DFT results

- hexagonal Mg3PtAl3Ge2(10-10) surface (P-62m, #189), film thickness 11.7 Å: DFT-r2SCAN work function 3.90 eV
- monoclinic SnSi3Se8 (C2, #5): MACE-MPA-0 (machine-learned potential) elastic Debye temperature 186.5 K